First-principles data

crystal	space group	theory	calculated smallest direct gap [eV]
Pt2S6Zr	C2/m	B3PW91	2.296